Computed values

One impact of a neutral 25 eV Ar atom on initially bare TiN(100), after adding 8.4 O per nm² (incident along the normal, aimed at a point 0.1 Å from the highest Ti atom, on a line that passes 0.10 Å from Ti at the top and 1.90 Å from O 0.2 Å above the top, slab at 0 K) was studied in r²SCAN molecular dynamics (remark: one trajectory, not a mean), where its highest single-atom oxygen recoil energy in the target equals 1.40 eV.